First-principles data

* ScCu3In2O6 (C2/m), +1.5% uniaxial strain along [010], other dimensions held: DFT-PBEsol average electron effective mass 0.54 m₀
* FeIr3 (#221): revPBE (remark: not the ground state) net magnetic moment μ 0.79 μ_B/atom